With r2SCAN+rVV10, we obtain for La8 P3 Pt1 Te4 in R-3m a lanthanum 5d occupation number per atom of 2.0, a lanthanum 4f occupation number per atom of 0.2, a barycentre of the filled part of the La 4f band referenced to the Fermi energy of -2.37 eV, a platinum 5d occupation number per atom of 8.9, a barycentre of the filled part of the Pt 5d band referenced to the Fermi energy of -3.62 eV and a phosphorus 3p occupation number per atom of 3.8.
Calculations on Pt1 Si1 Ti1 in F-43m with DFT-r2SCAN yield a titanium 3d occupation number per atom of 2.8, an occupied Ti 3d band center relative to the valence band maximum of -1.91 eV, a platinum 5d occupation number per atom of 8.8, an occupied Pt 5d band center relative to the valence band maximum of -4.36 eV, a silicon 3p occupation number per atom of 3.2 and an occupied Si 3p band center relative to the valence band maximum of -3.00 eV.